Computed values

[r²SCAN] cubic Cu3Ga2LaO12Rh2 (Pn-3): V/N = 10 Å³ per atom
[r2SCAN+U] layered Li2MnO3 (C2/m) (remark: the magnetic order is undecided): total magnetic moment per atom = 0.0 μB/atom
[r2SCAN+rVV10] monoclinic OSrY (C2/m): calculated density = 3.29 g/cm3, formation energy with respect to competing phases = 77 meV/atom, cohesive energy Ec = 5.15 eV/atom, DOS at the Fermi level = 0.68 per eV per atom
[HSE] orthorhombic CdInSbTe (Pmn2_1): calculated smallest direct gap = 0.86 eV
[r2SCAN+U] rhombohedral nickel(III) oxide (R-3): ΔHf = -1.0 eV/atom; vs experimental value: Ni2O3 (phase not stated): formation enthalpy -489.5 kJ/mol, or -1.015 eV/atom
[HSE] tetragonal Bi2Br2CuO4Y (I-4m2): calculated VBM–CBM gap = 2.0 eV
[r²SCAN] rhombohedral Mo13Se25 (R3): ΔHf = -0.7 eV/atom
[r²SCAN] AcPbGe (Cmcm): K0 = 54 GPa
[r²SCAN] tetragonal Ac8Al7Ba2CsO34Ta2Ti2 (P4/mmm): V/N = 13 Å³ per atom
[r²SCAN] rhombohedral C2ScV (R-3m): V/N = 10 Å³ per atom
[r²SCAN] orthorhombic ordered Ni2Ge0.5Si0.5 (Pnma): modulus of elasticity in shear = 48 GPa, modulus of elasticity = 132 GPa
[r²SCAN] orthorhombic AlLaN2(112) (Pnma) (remark: on (112), C next to La, H to La and N): Ea(CH4(g) dissociative adsorption, r2SCAN) = 0.56 eV, r2SCAN E_act for CH4_ads dissociation = 0.79 eV, ETS for CH4 dissociation in r2SCAN = 0.56 eV
[r²SCAN] orthorhombic N2NaTa (Pna2_1): V/N = 16 Å³ per atom
[r2SCAN, quasi-harmonic to first order] trigonal Be2MgN2 (P-3m1): thermal expansion coefficient along the c axis at 300 K calculated with r2SCAN = 8.4 ppm/°C
[r²SCAN] MgPt3O6 (Cmmm): K0 = 212 GPa
[r²SCAN] orthorhombic AlCaCrO4 (Pnma): maximum atomic magnetic moment μ_max = 2.39 Bohr magnetons, FM stabilisation energy against the most favourable competing order = -32 meV per magnetic atom
[r2SCAN+rVV10] orthorhombic CdSe4Y2 (Imma): ΔHf = -1.7 eV/atom
[GGA-PBEsol] cubic hafnium(IV) nitride: calculated density = 13.35 g/cm3, formation energy with respect to competing phases = 26 meV/atom; vs experimental value: density 13.06 g/cm³ (cubic (c-Hf3N4))
[r2SCANh] triclinic Ag31IN16O16S8 (P1): total magnetic moment per atom = 0.0 μB/atom
[RPBE] Co3Ir (P21/m), (001) surface, slab: large: ΔE_O (RPBE) = 0.57 eV
[r2SCAN+rVV10] triclinic AgBr6Cl5Ga6 (P1): total magnetic moment per atom = 0.0 μB/atom
[HSE] Mg2TeSe (P-4m2): hole Fermi surface complexity factor (HSE06) = 0.9, hole mass mh along the lowest-mass direction with the HSE06 hybrid functional = 0.58 m0, maximum effective mass of holes over all directions with the HSE06 hybrid functional = 1.59 m0, minimum same-k energy spacing between the topmost valence band and the next near the valence band maximum in HSE06 = 0.17 eV, assured HSE06 complexity factor for holes = 0.9, assured hole density-of-states effective mass (HSE06) = 0.68 m0
[HSE] Th3P4-type titanium(IV) nitride: calculated VBM–CBM gap = 1.0 eV; vs experimental value: Ti3N4 (phase not stated): optical gap 0.93 eV
[r2SCAN+rVV10, with faces that a learned potential relaxed and DFT didn't] CsCo3InSn4 (P6/mmm): energy of formation of a 5 nm nanocrystal based on surface slabs optimised with an ML potential instead of DFT = 0.071 eV/atom
[r²SCAN] Ti9Au2Si2C6 (R-3m), (0001) surface: surface energy γ = 0.8 J/m²
[r2SCAN+U] triclinic copper(I) vanadate (P-1): V/N = 12 Å³ per atom
[r2SCAN+rVV10] trigonal K13S40Sc24 (P3m1): calculated density = 2.75 g/cm3, formation energy with respect to competing phases = 36 meV/atom, DOS at the Fermi level = 0.18 per eV per atom
[HSE06, with the vacuum from r2SCAN+rVV10] HgMoO4 (C2/c), (111) surface: HSE06 ionization potential = 8.15 eV, hybrid-functional (HSE06) electron affinity at the most stable facet = 4.63 eV
[r²SCAN] cubic AgScTe2 (Fd-3m): calculated density = 6.30 g/cm3, cohesive energy Ec = 3.73 eV/atom
[the study of adsorption in HSE06+D4 (starting from r2SCAN's structures)] Zn2VF6 (P42/mnm), (101) surface, slab: large: energy change on hydrogen adsorption using the HSE06 hybrid functional with Grimme's D4 dispersion = 0.39 eV
[r²SCAN] trigonal ordered Ba0.5Ca0.5Sc3Au4Ge4 (P3): V/N = 20 Å³ per atom
[r²SCAN] cubic Al2Hf (Fd-3m): total magnetic moment per atom = 0.0 μB/atom